Simulation summary

Compound  Space group  Case  Theory  Remark  Result
KLiMgO₂ (110) surface  #12  9.5 Å thick  HISS  -  calculated smallest direct gap 3.881 eV
wolframite-type NiMoO4  P2/c  La substituting for Mo, 1 in 4  PBEsol  not the ground state; doubtful: the cell isn't fully relaxed  total spin magnetic moment of the cell 4.622 Bohr magnetons; maximum site-projected spin moment 1.182 Bohr magnetons
TaIrSi (110) surface  #62  8.1 Å thick  PET-OMAD-S (machine-learned potential)  -  γ_surf 2.77 J m-2
Nb  #229  substitutional Fe (FeNb), 1-in-32 replacement  WC  doubtful: it includes the strain energy of another functional's geometry  energy of substitution 0.16 eV
CoAu₂Ga₂  #156  -  vdW-DF-cx  -  magnetization M 0.17 μB per atom
FeRh₄Si₂ (0001) surface  #166  19.9 Å thick  PBEsol  -  electron work function 4.49 eV
BaSbAs (112̄0) surface  #156  7.2 Å thick  rev-vdW-DF2  -  electron work function 3.27 eV
NbMoCu₂Al₈  #149  -  v2-sregTM  -  D(E) averaged from about 0.4 eV below to about 0.4 eV above EF 0.603 states/eV per atom
Nb₄ZnSnC₂  #187  Cu atom occupying a Zn lattice site (CuZn), 1-in-4 replacement  HSE06  -  energy of substitution 0.75 eV
Zr₂WMoS₈  #25  neutral vacancy on the S sublattice (VS) (next to 2 Mo and 1 Zr), 24-atom cell, chemical potentials of the pure elements  LDA  doubtful: it includes the strain energy of another functional's geometry  defect formation energy 2.57 eV
Ti₂HfCN₂  #164  O atom occupying a N lattice site (ON) (site 3 of 3), 1-in-16 replacement  HISS  -  D(E) averaged from about 0.4 eV below to about 0.4 eV above EF 0.258 states/eV per atom
Cd₃SSeTe  #186  O atom occupying a S lattice site (OS), 1-in-6 replacement  HSE06  -  energy of substitution 0.34 eV
Pb₂SeTe  #141  -  LAK  -  atomic volume 34.5 Å³/atom
SiGe  R3  Mg substituting for Si (site 3 of 4), 1 in 24  r2SCAN  -  length of lattice vector a 6.773 Å; cell length c 19.53 Å; mean dopant–neighbour distance over the 4 closest atoms 2.547 Å; ΔV_atom/V_atom 1.078 %
Y₂Ni₃B₆  #65  -  r2SCAN  -  D(E) averaged from about 0.4 eV below to about 0.4 eV above EF 0.362 states/eV per atom
Ti₂TaNbC₄  #47  -  r2SCAN  -  length of lattice vector a 3.118 Å; lattice constant b 4.399 Å; cell length c 6.237 Å
Zn₂InSb₂  #164  -  SevenNet-0 (machine-learned potential)  -  E_form -0.03 eV atom⁻¹
In₂Te₃  #1  Sn atom occupying an In lattice site (SnIn) (4-fold site), 1-in-14 replacement  r2SCAN+D3(BJ)  -  lattice constant b 4.312 Å; mean dopant–neighbour distance over the 4 closest atoms 2.957 Å
Co2FeAl  Fm-3m  Au substituting for Al, 1 in 8  r2SCAN  -  D(E) averaged from about 0.4 eV below to about 0.4 eV above EF 0.347 states/eV per atom; spin polarization near the Fermi level -6.94 %; total spin magnetic moment of the cell 43.95 Bohr magnetons; maximum site-projected spin moment 2.974 Bohr magnetons
brucite-type H₂CoO₂  -  -  r2SCAN+rVV10  -  atomic volume 7.6 Å³/atom
CaFe₂Al₃  #63  neutral N interstitial (Nᵢ), simulation box of 24 atoms  WC  -  D(E) averaged from about 0.4 eV below to about 0.4 eV above EF 0.611 states/eV per atom; spin polarization near the Fermi level -22.83 %; total spin magnetic moment of the cell 10.19 Bohr magnetons; maximum site-projected spin moment 1.402 Bohr magnetons
CuInTe₂  #31  -  PET-OMat-S+D3(BJ) (machine-learned potential)  without LO-TO splitting  ω_max(Γ) 191 cm⁻¹
Ir₂Al₈Ge  #12  Sn atom occupying an Al lattice site (SnAl) (15-fold site), doped with 6.25% tin  HSE06  -  D(E) averaged from about 0.4 eV below to about 0.4 eV above EF 0.180 states/eV per atom
UCoGe (010) surface  #62  4.3 Å thick  r2SCAN  doubtful: it includes the strain energy of another functional's geometry  γ_surf 1.48 J m-2
LaYCu2  Fm-3m  (110) surface, 7.5 Å film  HSE06  doubtful: it includes the strain energy of another functional's geometry  γ_surf 0.97 J m-2
Zr₂BiO₂  #139  neutral vacancy on the Bi sublattice (VBi), simulation box of 25 atoms  r2SCAN  -  D(E) averaged from about 0.4 eV below to about 0.4 eV above EF 0.386 states/eV per atom
BaYAgS₂Se  #63  Sb atom occupying a Se lattice site (SbSe), 1-in-6 replacement  BLYP  doubtful: it includes the strain energy of another functional's geometry  energy of substitution 2.64 eV
BaSr₂Mg₂In₂ (112̄0) surface  #166  13.0 Å thick  r2SCAN  -  electron work function 3.13 eV
CoAgAl₂ (100) surface  #119  9.1 Å thick  PBEsol  -  γ_surf 1.75 J m-2
CdHgZn₂Se₄  #6  -  r2SCAN  -  hole effective mass mh* harmonically averaged over directions 0.224 m0; G_Hill 19.71 GPa; E_VRH 52.89 GPa; maximum phonon frequency at Γ (simulation cell) 209.5 cm⁻¹; ν_VRH 0.342; polycrystalline longitudinal sound velocity 3.662 km s⁻¹
SrIn₄Ga₃  #123  neutral H interstitial (Hᵢ), 32-atom cell, chemical potentials of the pure elements  PBEsol  -  defect formation energy 0.68 eV
TiAgAl₂  #99  neutral vacancy on the Al sublattice (VAl) (next to 4 Ag and 8 Al), 32-atom cell, chemical potentials of the pure elements  r2SCAN+D3(BJ)-ATM  -  defect formation energy 0.36 eV